First-principles data

Formula; Space group; Theory; Remark; E_mix (ref. MnSb and MnAs, both P63/mmc) [meV per atom]
ordered MnSb0.75As0.25; No. 187; PW91; doubtful: it includes the strain energy of another functional's geometry; 29.25
ordered MnSb0.25As0.75; No. 187; DFT (r2SCAN); doubtful: it includes the strain energy of another functional's geometry; 26.32